DFT results

r2SCAN gives GeSiO4 in No. 109 a theoretical density of 5.324 g/cc, an average distance from each atom to its closest neighbor of 1.785 Å, a lattice parameter along the a axis of 6.082 Å, a lattice parameter c of 5.556 Å and a mean Ge–neighbor distance (6 nearest neighbors) of 1.872 Å.
PBE+D3(BJ)+SOC predicts that the (110) surface of zinc-blende MgSe in F-43m (4.2 Å film) has an IP of 6.38 eV.
r2SCAN+D3(BJ)-ATM gives a neutral V(N) center (site 3 of 3) in Ti6CN5 in No. 2 (24-atom simulation cell) a DOS near E_F (about ±0.4 eV) of 0.378 states/eV per atom.
MACE-MPA-0 (machine-learned potential) predicts that V3Cr in Fm-3m has a mixing enthalpy (reference states: V and Cr, both in space group Im-3m) of -36.61 meV atom⁻¹.
Measurements on Ag2S (α orthorhombic, P21/c) find a formation enthalpy of -32.59 kJ/mol (298.15 K). PET-OMat-S+D3(BJ) (machine-learned potential) gives Ag2S in No. 63 an enthalpy of formation of -0.08 eV/atom.
LAK predicts that AlCu in P-1 has a DOS near E_F (about ±0.4 eV) of 0.196 states/eV per atom.
PBEsol predicts that a 2D form of Bi3SbS6 (remark: doubtful) has an IP of 6.14 eV.
PBEsol predicts that a 2D form of PtAsBr in No. 156 (1 ML) (remark: doubtful) has an IP of 5.36 eV.
LDA predicts that Sn3SiGe4 in No. 215 has a bulk modulus of 62 GPa.
PBE gives the (111) surface plane of NiAg3 in No. 221 (d_slab = 4.6 Å) an average distance from each atom to its closest neighbor of 2.663 Å, a film thickness (nucleus to nucleus) of 2.441 Å and a shortest interatomic distance of 2.663 Å.
HSE06@PBE predicts that the (11-20) surface plane of GaAlAsSb in No. 156 (d_slab = 4.2 Å) has a computed band gap E_g of 2.23 eV.
MACE-MPA-0 (machine-learned potential) gives HfSnSiGeO8 in No. 35 an isotropic aggregate V_S of 4.121 km s⁻¹ and a Debye temperature Θ_D from the average sound velocity of 621.0 K.
PBE predicts that Al2PAs in No. 160 has a directional harmonic mean hole mass ⟨1/m_h*⟩⁻¹ of 0.282 m_0.
PBE+D4 predicts that the (11-20) surface of PbSb2O6-type CaSb2O6 in P-31m (10.5 Å film) has a conduction band minimum below the vacuum level of 5.40 eV.
As measured, K2PtCl6 (Fm-3m) has a formation enthalpy of -1239 kJ/mol (298 K). MACE-MPA-0 (machine-learned potential) predicts that antifluorite K2PtCl6 has an enthalpy of formation of -1.34 eV/atom.
PBE+D3(BJ) predicts that a 2D form of HfZrSe6 in No. 6 (N = 2 layers) has a WF of 5.20 eV.
In the lab, SiO2 (amorphous) shows an ionisation energy of 9.4 eV. LDA predicts that the (110) surface of alpha-cristobalite SiO2 in P41212 (10.5 Å film) has an IP of 6.74 eV.
rev-vdW-DF2 predicts that a P(Se) center (next to 3 Ti) in TiMoS2Se2 in No. 156 (1/8 substitution) has a DOS near E_F (about ±0.4 eV) of 0.310 states/eV per atom.
r2SCAN predicts that a neutral Sc vacancy in ScInN2 in R-3m (28-atom cell) has an average outward displacement of the defect's nearest neighbors of 0.168 Å and a max. displacement of host atoms of 0.168 Å.
PBE gives orthorhombic perovskite LaInO3 a computed band gap E_g of 2.95 eV.
PBE predicts that Li4Cd2SiGeO8 in No. 5 has a theoretical density of 4.005 g/cc, an average distance from each atom to its closest neighbor of 1.841 Å, a lattice parameter along the a axis of 8.142 Å, a b-axis lattice constant of 7.578 Å, a lattice parameter c of 6.469 Å and a lattice parameter β (conventional cell) of 90.17 °.
PBEsol gives Ga substituting for Ge in KAlGeO4 in P31c (1 in 6) a net spin magnetic moment per cell of 1.001 μ_B and a largest local spin magnetic moment μ_spin of 0.149 μ_B.
SevenNet-0+D3(BJ) (machine-learned potential) gives a P(Se) center (site 2 of 5) in Hf3ZrSe5Te3 in No. 6 (1/10 substitution) a substitution energy E_sub of 1.36 eV.
HSE06 predicts that a W(V) center in rutile VO2 in No. 136 (1/8 substitution) has a net spin magnetic moment per cell of 9 μ_B and a largest local spin magnetic moment μ_spin of 1.281 μ_B.
Measurements on InSe (rhombohedral, R3m) find a formation enthalpy of -118 kJ/mol, or -0.6115 eV/atom (298 K). LDA gives monoclinic InSe (remark: doubtful: it includes the strain energy of another functional's geometry) an enthalpy of formation of -0.46 eV/atom.
WC predicts that the (100) surface plane of Zn4Se2TeS in No. 121 (d_slab = 8.5 Å) (remark: doubtful: it includes the strain energy of another functional's geometry) has a surface energy per unit area of 0.95 J/m2.
MACE-MPA-0 (machine-learned potential) predicts that the (010) surface plane of ScCoSi in No. 62 (d_slab = 4.0 Å) has a surface energy per unit area of 1.77 J/m2.
PBEsol predicts that a neutral C(i) center in TaW3Si8 in No. 123 (24-atom simulation cell) has a DOS near E_F (about ±0.4 eV) of 0.257 states/eV per atom.
PBEsol predicts that a Na(Li) center in LiGaSe2 in No. 115 (1/8 substitution) (remark: doubtful) has a substitution energy E_sub of 0.59 eV.
In experiments on PbSe (Fm-3m), the electron affinity is 4.2 eV. r2SCAN predicts that the (110) surface of rock-salt PbSe in Fm-3m (4.4 Å film) has a conduction band minimum below the vacuum level of 3.12 eV.
r2SCAN+D3(BJ) gives MgGePb2N4 in No. 82 a DOS near E_F (about ±0.4 eV) of 0.160 states/eV per atom.
LDA predicts that a Ni(Cu) center in CuS2 in No. 205 (1/8 substitution) has a DOS near E_F (about ±0.4 eV) of 0.476 states/eV per atom.